1. Si(100)-(2×1), with one H on each dimer atom, reaction Si-H* + SiH3(NiPr2) → Si-SiH3* + HNiPr2 (ligand exchange on a hydrogen-ended surface), 1.18 nm² cell: HSE06-D3(BJ)//r2SCAN+rVV10 (remark: not checked against measurements) activation energy from the adsorbed state 0.88 eV, transition-state energy relative to the separated reactants 0.32 eV, Ea,rev (from adsorbed products) 0.85 eV, maximum uphill energy along the full pathway through desorption, from any state to any later one 0.88 eV